Y2Ir3PdGe4 (space group #115) by DFT (r2SCAN) -> shear modulus 43.4 GPa, Young's modulus 119 GPa, Poisson ratio 0.38, density 10.7 g/cm³, hydrostatic bulk modulus 159 GPa, universal anisotropy index 0.35
AuTe2S (space group #2) by r2SCAN+rVV10 -> shear modulus 9.0 GPa, Young's modulus 23.4 GPa, Poisson ratio 0.29, density 7.53 g/cm³, hydrostatic bulk modulus 16.5 GPa, universal anisotropy index 6.8
CaY2Ni9 (space group R3m) by DFT (r2SCAN) -> shear modulus 58.3 GPa, Young's modulus 153 GPa, Poisson ratio 0.31, density 7.33 g/cm³, hydrostatic bulk modulus 135 GPa, universal anisotropy index 0.23
gadolinium calcium oxyborate (space group #8) by DFT (r2SCAN) -> shear modulus 43.9 GPa, Young's modulus 116 GPa, Poisson ratio 0.32, density 3.76 g/cm³, hydrostatic bulk modulus 108 GPa, universal anisotropy index 0.30; vs measured: density 3.736 g/cm³ (single crystal, calculated from X-ray cell)
Mg14HfSn (space group Amm2) by DFT (r2SCAN) -> shear modulus 22.0 GPa, Young's modulus 56.9 GPa, Poisson ratio 0.29, density 2.97 g/cm³, hydrostatic bulk modulus 46.1 GPa, universal anisotropy index 0.44
aluminium phosphate (space group #82) by DFT (r2SCAN) -> shear modulus 23.6 GPa, Young's modulus 51.7 GPa, Poisson ratio 0.10, density 2.19 g/cm³, hydrostatic bulk modulus 19.7 GPa, universal anisotropy index 1.1; vs measured: AlPO4 (berlinite (α-quartz type), P3121): density 2.618 g/cm³ (298 K, X-ray diffraction); AlPO4 (berlinite, P3121): bulk modulus 36 GPa (single crystal, isothermal, K' assumed 4, diamond anvil cell XRD); AlPO4 (α-quartz type, P3121): shear modulus 33.02 GPa (298 K, Hill average from single-crystal constants, ultrasonic pulse), Poisson's ratio 0.09 (298 K, Hill average from single-crystal constants, ultrasonic pulse)
ordered CaGa0.5Al1.5 (space group #25) by DFT (r2SCAN) -> shear modulus 35.8 GPa, Young's modulus 84.5 GPa, Poisson ratio 0.18, density 2.80 g/cm³, hydrostatic bulk modulus 32.5 GPa, universal anisotropy index 3.5
defect chalcopyrite ZnGa2S4 (space group I-4) by DFT (r2SCAN) -> shear modulus 31.9 GPa, Young's modulus 79.4 GPa, Poisson ratio 0.24, density 3.77 g/cm³, hydrostatic bulk modulus 51.3 GPa, universal anisotropy index 0.92; vs measured: density 3.8 g/cm³ (defect chalcopyrite, structure uncertain)
Mg3RuGa2 (space group #71) by DFT (r2SCAN) -> shear modulus 39.7 GPa, Young's modulus 102 GPa, Poisson ratio 0.28, density 4.90 g/cm³, hydrostatic bulk modulus 76.9 GPa, universal anisotropy index 1.5
La7Mo7O30 (space group #148) by r2SCAN+U -> shear modulus 55.5 GPa, Young's modulus 143 GPa, Poisson ratio 0.29, density 6.09 g/cm³, hydrostatic bulk modulus 114 GPa, universal anisotropy index 0.43
CaMg2MoN4 (space group #31) by DFT (r2SCAN) -> shear modulus 48.5 GPa, Young's modulus 128 GPa, Poisson ratio 0.31, density 3.58 g/cm³, hydrostatic bulk modulus 111 GPa, universal anisotropy index 0.57
HfTi2Rh3 (space group #123) by DFT (r2SCAN) -> shear modulus 53.0 GPa, Young's modulus 146 GPa, Poisson ratio 0.38, density 10.4 g/cm³, hydrostatic bulk modulus 198 GPa, universal anisotropy index 0.25